First-principles data

Calculations on fluorine-site oxygen (site 1 of 3) in CaPdF<sub>5</sub> (space group C2/c) (10% O) with PBEsol+DMFT yield a largest paramagnetic-state d-shell local moment at long times of 0.908 Bohr magnetons and a largest unscreened (instantaneous) d-shell local moment of 1.247 Bohr magnetons. With DFT (PBEsol), we obtain for cobalt-site nickel (site 2 of 2) in MoCo<sub>6</sub>Al (space group P-6m2) (1 in 18) a DOS near E<sub>F</sub> (about ±0.4 eV) of 1.212 states/eV per atom, a spin polarization around the Fermi energy of -32.98 %, a cell spin magnetic moment of 13.5 Bohr magnetons and a largest local spin magnetic moment μ<sub>spin</sub> of 0.995 Bohr magnetons. With PET-OMat-S (machine-learned potential), we obtain for a (001) slab of ScAlGe (space group I4/mmm) (13.7 Å film) a specific surface energy of 0.78 J/m^2. With DFT (r2SCAN), we obtain for AlIn5P2As3Sb (space group Pm) a cell volume per atom of 27.5 Å³/atom. Calculations on a (010) slab of AuAg<sub>4</sub>Al (space group Cmmm) (6.3 Å film) with DFT (r2SCAN) yield a specific surface energy of 1.12 J/m^2. Calculations on indium-site magnesium (6-fold site) in In<sub>3</sub>S<sub>4</sub> (space group I4<sub>1</sub>/amd) (1 in 12) with DFT (PBEsol) yield a ΔE<sub>sub</sub> of -2.33 eV. Calculations on Ag<sub>7</sub>Al (space group I4/mmm) with PET-OMat-S (machine-learned potential) (remark: without LO-TO splitting) yield a maximum zone-center phonon frequency (no LO-TO splitting) of 183 1/cm. With DFT (r2SCAN), we obtain for zinc-site aluminum (5-fold site) in Sr<sub>2</sub>ScPt<sub>4</sub>Zn<sub>3</sub> (space group C222) (1 in 9) a lattice parameter a of 5.993 Å, a b-axis length of 5.999 Å, a lattice parameter c of 11.21 Å, an average nearest-neighbor distance at the 5-coordinate dopant site of 2.503 Å and a change in cell volume per atom of -0.054 %. With hybrid DFT (HSE06), we obtain for a neutral indium vacancy defect in magnesium indium selenide (space group P-42m) (28-atom cell, from the pure elements) (remark: doubtful: it includes the strain energy of another functional's geometry) a ΔE<sub>f</sub> of 4.18 eV. With hybrid DFT (HSE06), we obtain for tungsten-site scandium in tetragonal tungstic oxide (space group P4/ncc) (1 in 8) (remark: doubtful: the moment doesn't fit the electron count, so bands are partly filled on this k-mesh) a calculated largest eigenvalue gap in the neighborhood of the Fermi level of 0.754 eV, a calculated ε(lowest unoccupied) − ε(highest occupied) of 0.000 eV, a cell spin magnetic moment of 1.5 Bohr magnetons and a largest local spin magnetic moment μ<sub>spin</sub> of 1.246 Bohr magnetons. In experiments on undoped WO3 (phase not stated), the band gap is 2.8 eV (indirect, approximate). With DFT (PBEsol), we obtain for the (110) surface of Ba2IrAuGe (space group P4/nmm) (8.7 Å film) a workfunction of 2.69 eV. Calculations on CdZnS2 (space group Pna21) with DFT (PBEsol) yield a cell volume per atom of 21.8 Å³/atom. With DFT (r2SCAN), we obtain for a (001) slab of clinopyroxene SrCoGe<sub>2</sub>O<sub>6</sub> (7.9 Å film) an E<sub>vac</sub> − E<sub>CBM</sub> of 3.18 eV. Calculations on the (001) surface of Ti2NbSi6 (space group C222) (13.1 Å film) with hybrid DFT (HSE06) (remark: doubtful: it includes the strain energy of another functional's geometry) yield a specific surface energy of 2.26 J/m^2. Calculations on a (100) slab of In<sub>4</sub>AlP<sub>3</sub>Sb<sub>2</sub> (space group I-4m2) (6.4 Å film) with r²SCAN+D3(BJ)-ATM yield an E<sub>vac</sub> − E<sub>VBM</sub> of 4.81 eV. Calculations on a slab model of the (110) surface of MnFe<sub>2</sub>PdNi<sub>2</sub> (about 7 Å thick (on the ordered crystal's own axes), with V for the outermost Mn) with DFT (PBEsol) (remark: doubtful) yield a DOS near E<sub>F</sub> (about ±0.2 eV) of 0.979 states/eV per atom, a spin polarization around the Fermi energy of -54.52 % and a largest local spin magnetic moment μ<sub>spin</sub> of 3.011 Bohr magnetons. With PET-OMat-S (machine-learned potential), we obtain for Ta4AgAu (space group P1) a cell volume per atom of 18.1 Å³/atom. Calculations on V substituting for Sr in scheelite-type SrMoO4 (space group I41/a) (1 in 8) with hybrid DFT (HSE06) (remark: doubtful: two programs disagree under PBEsol) yield a largest local spin magnetic moment μ<sub>spin</sub> of 2.400 Bohr magnetons. With DFT-LDA, we obtain for selenium-site tellurium in Pd<sub>5</sub>InSe (space group P4/mmm) (1 in 4) (remark: doubtful: it includes the strain energy of another functional's geometry) a ΔE<sub>sub</sub> of -0.08 eV. Calculations on a (001) slab of SrSnF<sub>6</sub> (space group Fm-3m) (4.4 Å film) with HISS+SOC yield an E<sub>vac</sub> − E<sub>VBM</sub> of 11.22 eV. Calculations on a (11-20) slab of TiAuAl (space group P6<sub>3</sub>/mmc) (8.8 Å film) with DFT-LDA yield a calculated energy gap of 0.00 eV. Calculations on a (100) slab of RbKPtTe<sub>2</sub> (space group Imm2) (8.0 Å film) with sX-LDA yield a workfunction of 3.64 eV. Calculations on nitrogen-site phosphorus (site 2 of 3) in Hf<sub>3</sub>Zr<sub>4</sub>N<sub>7</sub> (space group R3) (1 in 14) with SCAN yield a DOS near E<sub>F</sub> (about ±0.4 eV) of 0.332 states/eV per atom. With DFT (PBEsol), we obtain for oxygen-site nitrogen (2-fold site) in CaGa<sub>2</sub>As<sub>2</sub>O<sub>7</sub> (space group R32) (1 in 21) a ΔE<sub>sub</sub> of 4.68 eV.